## monoclinic gold monosulfide (space group C2/m), -2.25% biaxial strain in the (100) plane, other dimensions held
HSE06+D3 results
calculated energy band gap: 1.34 eV

## wurtzite cadmium oxide (space group P63mc), +1% uniaxial strain along [1-100]
vdW-DF results
energy difference ΔE with respect to the unstrained lattice: 0.255 meV atom⁻¹
stress along the uniaxial loading direction (positive for tension): 0.475 GPa

## rhombohedral Pb3Sn (space group R3m)
LDA results
near-Fermi-level density of states (DOS, window half-width ≈ 0.4 eV): 0.236 states/eV per atom

## LiAlS2O8 (space group C2/m)
MS-PBEl results
remark: doubtful: it relaxed to a cell whose proportions differ from the given one's by over 8%
conduction-band effective mass: 0.58 m_0

## monoclinic AsI2Mg4P (space group P2/m)
HSE06 results
bulk modulus: 45 GPa

## hexagonal Cd3Ni2Zr (space group P6/mmm)
PBEsol+DMFT results
calculated energy band gap: 0.00 eV

## trigonal Cd5HgSTe5 (space group P3m1)
PET-OMat-S (machine-learned potential) results
lowest zone-center optical phonon frequency (negative if imaginary): 17.40 1/cm
isotropic average of the lattice thermal conductivity tensor at 300 K: 1.496 W/m-K
lattice thermal conductivity perpendicular to the c axis at 300 K: 1.524 W/m-K
κL along the c axis at 300 K: 1.440 W/m-K
average lattice thermal conductivity of the isotopically pure crystal at 300 K: 1.505 W/m-K

## orthorhombic Al2GaN4Y (space group Pmm2)
GAM results
lowest zone-center optical phonon frequency (negative if imaginary): 130.5 1/cm
average electronic part of the relative permittivity: 5.677
orientationally averaged refractive index in the long-wavelength limit: 2.383